{"compound": "Mo₂Sn₂C", "space_group": "P6₃/mmc, hexagonal", "method": "BEEF-vdW", "enthalpy of formation [eV atom⁻¹]": 0.08}
{"compound": "ordered Hg₀.₂₅Zn₀.₇₅S", "space_group": "Amm2, orthorhombic", "system": "Imm2 order", "method": "r2SCAN", "enthalpy of formation [eV atom⁻¹]": -0.76}